When a neutral S-on-C antisite defect (2-fold site) in H₈CdC₄N₆S₄ (space group P1̄) (46-atom supercell) is calculated with HSE06+D3(BJ), the calculated widest band gap in the vicinity of the Fermi level is 3.061 eV and the calculated occupied-unoccupied gap is 3.061 eV. When a Te substitutional on Sb (site 1 of 2) in Ga₇As₅Sb₂ (space group Cm) (1 in every 6 substituted) is calculated with DFT (PBEsol), the calculated occupied-unoccupied gap is 0.000 eV.